Simulation summary

PBEsol predicts that a (001) superlattice of rutile TiO2 and GeO2 (2 and 1 cation planes in turn, stress-free) (remark: not checked against measurements) has an energy above the phase-separated mixture of 0.667 rutile TiO₂ and 0.333 rutile GeO₂ of 69.9 meV per formula unit.